First-principles data

* hexagonal GdMg3P2As (P6_3/mmc, hexagonal): PBE+U total magnetic moment per atom 1.00 Bohr magnetons per atom
* WRuIr2O8 (Cmmm), -0.5% biaxial strain in the (010) plane: PET-OMat-S (machine-learned potential) V/N 11.1 Å³ per atom